First-principles data

| compound | space group | case | method | remark | result |
|---|---|---|---|---|---|
| TiSi | Pnma, #62 | F bound to the Ti vacancy, F coordinated by 3 Ti and 3 Si | r²SCAN+rVV10 on rescaled r²SCAN geometries | not checked against measurements | binding energy of interstitial F to the vacancy (positive if they attract, without zero-point energy) 1.44 eV; binding energy of interstitial F to the vacancy (positive if they attract, with zero-point energy from r2SCAN) 1.46 eV |
| gas-phase reaction TeCl(NHtBu) → TeCl + NHtBu | - | - | a collision-limit estimate on PBE0-D3(BJ) | not checked against measurements; spin-orbit coupling is treated only roughly | log10 of an upper bound on the high-pressure rate constant in s⁻¹ (200 °C) -5.4; log10 of an upper bound on the high-pressure rate constant in s⁻¹ (300 °C) -1.2; log10 of an upper bound on the high-pressure rate constant in s⁻¹ (400 °C) 1.8 |
| gaseous IrOBr | - | name: bromooxoiridium | ωB97M-V without VV10//ωB97X-D3(BJ) | not checked against measurements | mean static electronic polarizability 9.47 Å³ |
| TiAl3 | I4/mmm, #139 | Mg diffusion via vacancies, replacing aluminum, with an aluminum-site vacancy as its partner | optB86b-vdW on r²SCAN geometries | not checked against measurements; an upper bound; activation energies built on it missed their lab check | migration barrier (within the (001) plane) 1.17 eV; upper bound on the migration barrier (in all three dimensions) 1.64 eV; top of the highest hop in which the guest moves (above the lowest guest-vacancy pair) 0.92 eV |
| gas-phase dissociative electron attachment e⁻ + Mo(cod)(CO)2 → Mo(cod)(CO)⁻ + CO | - | cod: 1,5-cyclooctadiene | B2GP-PLYP-D3(BJ)//ωB97X-D3(BJ) | not checked against measurements; spin-contaminated | thermochemical threshold energy at 0 K 1.33 eV |
| interfacial Mg at coincident Cu(111)/Ru(0001) | - | area per solute 0.72 nm², surface cell ratio 13:12, relative rotation 16.1°, residual Ru strain -2.7% / -2.7% | r2SCAN | this method missed its lab check; an idealized interface, with no sites tried inside the Ru; the conductor would break within itself first | Rice-Wang change in the work of separation per solute atom (negative if embrittling) (solute on the Ru fracture surface) -0.38 eV; change in the work of separation per area (solute on the Ru fracture surface) -0.08 J/m² |
| Ir⁺ + O + 2e⁻ channel of gas-phase IrO electron ionization | - | - | CCSD(T)//ωB97X-D3(BJ) | not checked against measurements; a large triples correction; a ground state's spin is unsure | thermochemical threshold energy at 0 K 13.30 eV |
| gas-phase dissociative ionization e⁻ + CrO2Me2 → Cr(O)Me2 + O⁺ + 2 e⁻ | - | - | CCSD(T)//ωB97X-D3(BJ) | not checked against measurements; some of this molecule's thresholds have a large triples correction | thermochemical threshold energy at 0 K 19.07 eV |
| hydroxylated α-cristobalite SiO2(101) with 4.9 single silanols per nm² | - | reaction O-Mo(NtBu)2(NMe2)* + H → O-Mo(NtBu)2* + HNMe2 (ligand's removal by a hydrogen atom; following O-H* + Mo(NtBu)2(NMe2)2 → O-Mo(NtBu)2(NMe2)* + HNMe2; the grafted Mo is bonded to one O of the surface), 1.63 nm² surface cell | r²SCAN+rVV10 | not checked against measurements | reaction energy (from the separated reactants to the separated products) -0.67 eV; reaction energy (from the separated reactants to the adsorbed products, before desorption) -2.12 eV; desorption energy of the gaseous product 1.45 eV |
| low-density a-InGaZnO4 model with ρ = 5.53 g·cm⁻³ | - | In atom (neighbours O at 2.01, 2.06, 2.07 and 2.13 Å; nearest metal In at 3.18 Å; 3.41 Å from the defect) at an O vacancy (charge +1; the missing O was bonded to 1 In, 1 Ga and 1 Zn; nearest metals In at 2.3 Å, Zn at 2.3 Å, Ga at 2.6 Å, Zn at 3.2 Å and Zn at 3.4 Å) | HSE06 on r²SCAN geometries | not checked against measurements; a learned potential made the glass; it may ionize in a larger cell; this method's Ga and In couplings were 30 to 70% too small in two measured radicals; the isotropic part lacks core polarization | isotropic ¹¹⁵In hyperfine coupling 132 MHz; principal ¹¹⁵In hyperfine value (smallest in size) 130 MHz; principal ¹¹⁵In hyperfine value (middle in size) 131 MHz; principal ¹¹⁵In hyperfine value (largest in size) 135 MHz |
| bare silicon (001) surface with a 2×1 reconstruction | - | band of the antisymmetric C-H stretch of CH3 bonded to Si (2 modes per cell) at the reacting site after the step SiH3CH3(g) → SiH2CH3* + H* (at the two atoms of one dimer (bare Si and bare Si)), cell area 2.4 nm² | r²SCAN+rVV10 | not checked against measurements; this method's intensities are noisy on Si and Ge, and weak ones by twofold or more; the product may have lower forms | infrared intensity (per cell, field normal to the surface) 4.7 km/mol |
| the gas-phase dissociative ionization e⁻ + IrMeF2 → IrF2 + CH3⁺ + 2 e⁻ | - | - | r²SCAN-D4//ωB97X-D3(BJ) | not checked against measurements | thermochemical threshold energy at 0 K 12.95 eV |
| gaseous WCl5(NHMe2)⁺ | - | cation of: pentachloro(dimethylamine)tungsten | ωB97M-V//ωB97X-D3(BJ) | - | ground-state spin multiplicity 1 |
| amorphous In-Ga-Zn oxide (In:Ga:Zn = 3:1:2) | - | O atom (bonded to 1 In and 3 Zn; 3.84 Å from the defect) at an O vacancy (charge +2; the missing O was bonded to 1 In, 1 Ga and 2 Zn; nearest metals Zn at 2.0 Å, Zn at 2.3 Å, In at 2.6 Å, Ga at 2.6 Å and In at 3.3 Å) | r2SCAN | not checked against measurements; a learned potential made the glass; without the cell's charged background, about 0.2 eV higher per unit of positive charge; with the core hole its sign may differ | initial-state O 1s binding-energy shift (relative to its element's mean in the defect-free film) 0.38 eV; initial-state O 1s binding-energy shift (relative to the same atom without the defect) 0.06 eV |
| the gas-phase dissociative ionization e⁻ + TiCl3(acac) → TiCl2(acac) + Cl⁺ + 2 e⁻ | - | acac: acetylacetonato | ωB97M-V//ωB97X-D3(BJ) | not checked against measurements | thermochemical threshold energy at 0 K 15.85 eV |
| isolated neutral He–Tc diatomic system | - | lowest electronic state found, relative to the separated-atom limit | scalar-relativistic MP2 | not checked against measurements | interaction energy (2.2 Å apart) 0.587 eV; interaction energy (2.4 Å apart) 0.393 eV; interaction energy (2.6 Å apart) 0.258 eV |